First-principles data

With LAK with a full core hole on r²SCAN geometries, we obtain for an O atom (neighbours Ga at 1.91 Å (which has 4 O), Ga at 2.06 Å (5 O), In at 2.24 Å (6 O), In at 2.30 Å (5 O); 2.44 Å from the defect) at an O vacancy (charge 0; the missing O was bonded to 2 In and 1 Ga; nearest metals In at 1.9 Å, In at 2.1 Å, Ga at 2.1 Å, In at 3.4 Å and In at 3.5 Å) in In-Ga-O in the amorphous phase (In:Ga at. ratio 3:1) (1 eV broadening, energy scale calibrated to ZnO's measured peak) (remark: such values missed their lab check; a learned potential made the glass; it may ionize in a larger cell) a rising-edge energy at 0.25 Mb in the O K-edge absorption spectrum of 531.40 eV, an O K-edge XAS intensity-weighted average energy (IWAE, 528–548 eV) of 538.46 eV, a X-ray absorption peak energy E_p (O K edge, 1st of 5 peaks) of 533.3 eV, an O K-edge NEXAFS peak energy (2nd peak out of 5) of 536.3 eV, an O K-edge absorption peak energy (3rd of 5 peaks) of 539.5 eV and an energy of the 4th of 5 peaks in the oxygen K-edge X-ray absorption spectrum of 542.2 eV.
With r²SCAN+rVV10, we obtain for the etch step (*Ge)(*GeH)2GeH + HBr(g) → (*GeH)2GeHBr + *GeH (HBr breaking the Ge-Ge back bond) on H-terminated Ge(110) (one H per surface Ge atom) (1.36 nm² cell) a ΔE_ZPE, adsorbed reactant to TS of -0.06 eV, a ZPE(TS) − ZPE(separated reactants) of -0.05 eV, a ΔZPE for reactant adsorption of 0.01 eV and a ZPE(product) − ZPE(separated reactants) of 0.06 eV.
With DFT-HSE06, we obtain for the V_O + 2H defect close to the orthorhombic Hf0.5Zr0.5O2(100)/amorphous SiO2 interface (0.3 Å into the orthorhombic Hf0.5Zr0.5O2 from interface 1) (remark: one site in one model; its depth differs with its charge; this method missed its lab check) a position of the +2/0 level above the valence-band top of orthorhombic Hf0.5Zr0.5O2 of 3.89 eV.
With DFT-HSE06, we obtain for Sc(Al) in ordered Ga0.125Al0.875N in Cm, #8 (an ordered alloy, on the 2a site with 4 N neighbours at a mean 1.90 Å, with the pure elements as reservoirs) (remark: a hybrid suits this metal reservoir poorly; not checked against measurements) a midgap formation energy of 0.02 eV, a q minimizing the formation energy E_f(q) at E_F = E_g/2 above the VBM of 0.00 e and a formation energy at the VBM for charge state 0 of 0.02 eV.
With rev-vdW-DF2, we obtain for aniline on the bare IrO2(110) surface (coverage 0.83 per nm², intact) (remark: the same calculation in r2SCAN+rVV10 missed its lab check; the thin slab distorts) an electronic adsorption energy ΔE_ads, exothermic negative of -3.27 eV.
Calculations on Ir(CH2CHCH2)(CO)3(ads) → Ir(CH2CHCH)(CO)3(ads) + H(ads) on Ir(111) at a NH precoverage of 5.6 nm⁻² (1.61 nm² cell) with optB88-vdW//rev-vdW-DF2 (remark: the same calculation in rev-vdW-DF2 missed its lab check on clean surfaces' barriers; a bond is so stretched that an adsorbate may be little more than its pieces; a ligand is bound by another atom than usual; the layer rearranges into a higher form than its reference, and a lower one may exist; an adsorbed state may be short-lived; the layer has a lower arrangement that the search missed; the barrier may be far too high, as the path may not begin at the reactant's lowest pose; the search may have missed a lower arrangement of the layer) yield an activation barrier relative to the adsorbed reactant of 0.81 eV.
Calculations on the band of the Ti-Cl stretch of Cl bonded to Ti (one mode per cell) at the reacting site after the step HfCl4 → HfCl3* + Cl* on bare (100) surface of TiN (1.2 nm² cell) with DFT-PBEsol (remark: such values missed their lab check in r2SCAN+rVV10; the product may have lower forms; less sure, as it couples to atoms that were held) yield a harmonic vibrational wavenumber ν̃ of 315 cm-1.
With HISS, we obtain for an O vacancy near the interface of amorphous HfO2 on monolayer MoS2 (5.0 Å into the amorphous HfO2 from interface 2, at a site bonded to 3 Hf) (remark: one site in one model; one charge is only metastable; the same calculation in HSE06 missed its lab check) a +1/0 transition energy above the valence-band top of single-layer MoS2 of 2.97 eV.
Calculations on the band of the Hf-S stretch of SH bonded to Hf (mixed with the torsion of SH bonded to Hf; one mode per cell) at the reacting site after the step O-HfBr3* + H2S → O-HfBr2(SH)* + HBr (earlier: HfBr4 binds at O-H and loses Br as HBr) on α-cristobalite SiO2(101) with 4.9 single silanols per nm² (1.6 nm² cell) with DFT-PBEsol (remark: not checked against measurements; the product may have lower forms; less sure, as it couples to atoms that were held; rough, from few k-points) yield an in-plane IR intensity per cell (x + y) of 37 km/mol.
With r²SCAN+rVV10, we obtain for Ca/Zr co-substituted GaN in the layered hexagonal phase, kept flat, with cation-site fractions of 16.7% and 16.7%, respectively (clamped to the wurtzite phase's (0001) plane at +2% biaxial strain, one quasi-random Ga32Ca8Zr8N48 cell) (remark: the same calculation in HSE06 missed its lab check) a calculated bandgap energy (counting any defect levels) of 1.59 eV.
With LAK ΔSCF on r²SCAN geometries, we obtain for a Si atom (bonded to 3 O at 1.63 to 1.66 Å and 1 Si at 2.51 Å; 1.4 Å from the defect's centre; 4.8 Å into the amorphous SiO2 from the electrode's outer plane) at an O vacancy (3.8 Å into the amorphous SiO2 from the electrode's outer plane) in a stack of amorphous SiO2 film with Ru(0001) top and bottom electrodes and 1.1 × 10¹⁴ cm⁻² of extra oxygen (remark: atoms' shifts narrowly missed their lab check; one small model of the interface; the shift's zero is unsure by a few tenths of an eV; the frozen core made Si's shifts 12% too large in test molecules) a Si 2p core-level shift relative to the mean binding energy 3 to 5.5 Å from the metal in defect-free amorphous SiO2 of -1.09 eV.
Calculations on a Ga atom (neighbours O at 1.88, 1.93, 2.04 and 2.19 Å; H at 1.71 Å; nearest metal Ga at 2.67 Å; 1.71 Å from the defect) at an O vacancy holding one H (charge 0; as H on metal; the missing O was bonded to 2 Ga and 1 Zn; nearest metals Ga at 1.8 Å, Zn at 2.0 Å, Ga at 2.2 Å, Ga at 2.6 Å and Ga at 2.8 Å) in amorphous Ga-Zn oxide (Ga:Zn = 5:1) with LAK on r²SCAN geometries (remark: not checked against measurements; a learned potential made the glass; it may ionize in a larger cell; the isotropic part lacks core polarization; this form is never the stable one in HSE06) yield an isotropic hyperfine coupling a_iso of gallium-69 of 371 MHz, a ⁶⁹Ga hyperfine tensor principal component with the smallest absolute value of 347 MHz, a principal ⁶⁹Ga hyperfine coupling constant of intermediate magnitude of 348 MHz and a ⁶⁹Ga hyperfine tensor eigenvalue of greatest magnitude of 419 MHz.
Calculations on a Ga atom (bonded to 4 O; 3.34 Å from the defect) at an O vacancy (charge +2; the missing O was bonded to 1 In and 2 Ga; nearest metals In at 2.3 Å, Ga at 2.5 Å, Ga at 2.9 Å, Ga at 3.1 Å and Ga at 3.3 Å) in amorphous In-Ga oxide (In:Ga = 1:5) with HSE06 on r²SCAN geometries (remark: such values missed their lab check; a learned potential made the glass; includes a lasting rearrangement of the glass) yield a ⁷¹Ga quadrupole coupling constant (C_Q) of -16.6 MHz.
Calculations on the reaction NiCp2* → Ni(cyclo[CCHCHCHCH])(Cp)* + H* on Ni/Si-terminated NiSi(111) precovered with 5.2 Cl per nm² (1.54 nm² cell) with harmonic transition-state theory on optB88-vdW//rev-vdW-DF2 (remark: the same calculation in rev-vdW-DF2 missed its lab check on clean surfaces' barriers; the layer rearranges into a higher form than its reference, and a lower one may exist; the search may have missed a lower arrangement of the layer; any barrier to entering the layer is left out; may be too fast, as any rise to the separated fragments isn't counted) yield a log10 of the reactive sticking coefficient at 300 °C, neglecting site blocking by the layer of -3.2.
Calculations on a slab of hexagonal wurtzite Zn0.67Mg0.33O(0001) in contact on both sides with the B-terminated surface of short-circuited TiB2(0001) electrodes (8 cation planes thick, ordered alloy with zigzag chains of the rarer cation, AlB2-type TiB2 strained to fit the film, abrupt single-domain model, planes counted from the interface that the polarization points away from) with r²SCAN+rVV10 (remark: not checked against measurements; the electrode is strained by up to 7.3%; an electrode reconstructed) yield an out-of-plane polar off-centering of cations relative to anions in cation plane 1 of 0.61 Å, an out-of-plane polar off-centering of cations relative to anions in cation plane 2 of 0.66 Å, an out-of-plane polar off-centering of cations relative to anions in cation plane 3 of 0.66 Å, an out-of-plane polar off-centering of cations relative to anions in cation plane 4 of 0.66 Å, an out-of-plane polar off-centering of cations relative to anions in cation plane 5 of 0.66 Å and an out-of-plane polar off-centering of cations relative to anions in cation plane 6 of 0.66 Å.
Calculations on InGaZnO4 (space group R3m) with 1.56% S substitution on the O sublattice (7.7×10²⁰ cm⁻³) (crystal with Ga and Zn in separate layers, periodic array of neutral dopants, site beside 1 Ga and 3 Zn, at the undoped r2SCAN lattice, a competing form, moved to the site beside 1 Zn and 3 In, site symmetry 3m) with DFT-r2SCAN (remark: not checked against measurements) yield an energy with respect to the energetically favoured geometry of site symmetry 3m of 0.23 eV, a mean bond distance between the sulfur atom and its first neighbours of 2.381 Å, a shortest S nearest-neighbor distance of 2.181 Å, a longest S nearest-neighbor bond length of 2.448 Å and an off-site displacement of the sulfur atom of 0.22 Å.
Calculations on the Hf(Y)–V(O) pair in C-type O3Y2 (charge +1, on the Y site with 6 O at 2.25 to 2.33 Å) with DFT-r2SCAN (remark: such values missed their lab check) yield an initial-state chemical shift of the oxygen 1s binding energy, referenced to the perfect lattice, for the atom with the higher value of 2 distinct kinds lying 3.6 Å from the centre of the defect of 0.30 eV, an initial-state O 1s core-level binding energy shift relative to the pristine crystal for an atom 3.8 Å from the defect center of 0.26 eV and an initial-state O 1s core-level binding energy shift relative to the pristine crystal for an atom 4.6 Å from the defect center of 0.19 eV.
Calculations on an ordered monolayer of the alkyne C8H6 (R-C≡CH → RCC* + ½ H2, R = phenyl) on unmodified RuAl (110) surface with rev-vdW-DF2 (remark: this kind of calculation missed its lab check; r2SCAN+rVV10's magnetism here may be an artefact) yield a grafting density that minimizes the energy per molecule (candidates 3.19 and 3.99) of 3.99 molecules/nm².
With r²SCAN-D4/SMD//B3LYP-D4, we obtain for cleavage of B-O in B(OH)F-OSi(OH)3 (cluster model for borosilicate glass) by HF alongside HCl, in water (3 further explicit waters, etchant at 1 mol/L, its parts already together, associative path) (remark: this method missed its lab check; in ωB97M-V/SMD it lies below a neighboring minimum, so is no barrier from that side) a ΔG of TS2 vs. separated reactants (H transfer, 25 °C) of -8.8 kJ/mol.
Calculations on V_O defect in the interface region of a-La2O3 on a-HfO2 (0.5 Å into the amorphous HfO2 from interface 1, at a site bonded to 2 Hf + 2 La) with HISS (remark: one site in one model; the glass itself may hold the carrier; the same calculation in HSE06 missed its lab check) yield a (0/-1) charge transition level above the a-La2O3 VBM of 4.89 eV and a (-1/-2) charge transition level above the a-La2O3 VBM of 5.00 eV.
With ωB97X-D3(BJ), we obtain for the transition state of the gas-phase ligand exchange WBr5 + TiCl4 → WBr4Cl + TiBrCl3 (doublet path, step 2 of 2) a tungsten–bromine distance for the bond that the reaction cleaves of 2.64 Å, a Mayer bond order for the tungsten–bromine bond that undergoes cleavage in the reaction of 0.54, a titanium–chlorine distance for the bond that the reaction cleaves of 3.54 Å, a Mayer bond order for the titanium–chlorine bond that undergoes cleavage in the reaction of 0.03, a W–Cl separation for the bond created by the reaction of 2.27 Å and a MBO of the W–Cl bond that forms in the reaction of 1.16.
Calculations on solid Sn3(Me)6S3 (molecular crystal, space group P43212, 4 formula units per primitive cell) with r²SCAN-D4//rev-vdW-DF2 (remark: the same calculation in rev-vdW-DF2 missed its lab check on differences between like compounds; melting and decomposition are ignored; this method overstates metal-organics' vapor pressures, on average over tenfold) yield a log10 of the 25 °C saturation vapor pressure in Pa of -0.6, a log10 of the 75 °C saturation vapor pressure in Pa of 2.0, a log10 of the 125 °C saturation vapor pressure in Pa of 3.9, a log10 of the 175 °C saturation vapor pressure in Pa of 5.4 and a T_subl at p_sat = 1 Torr of 351 K.
Calculations on the reaction Mg* + N2H4(g) → Mg(N2H4)* at a top Mg atom (originally bonded to 5 F) on MgF2(110) slab (1.58 nm² cell) with HSE06-D3(BJ)//r²SCAN+rVV10 (remark: not checked against measurements) yield a ligand uptake energy (negative = exothermic) of -2.02 eV.
Calculations on the Al(Zr)–Ga(Hf) pair in ordered Hf0.5Zr0.5O2 in Pc, #7 (polar orthorhombic phase, Hf and Zr in alternate (001) planes, charge -1, spin 1/2, about C1 symmetry, nucleus: Zr with 7 O at 2.01 to 2.42 Å, 2.42 Å from the atom with the most spin) with DD-PBE0 on HSE06 geometries (remark: this charge is never the stable one; the isotropic part is numerically unsure by about 3 MHz; the isotropic part lacks core polarization) yield a ⁹¹Zr Fermi contact term A_iso of 6.56 MHz.